Computed values

Formula	Space group	Functional	V-site bond length averaged over the 8 nearest neighbours [Å]
VMo2Mn6Si3	C2/m	r2SCAN	2.461
VMnSe5	P21/m	r2SCAN+rVV10	2.613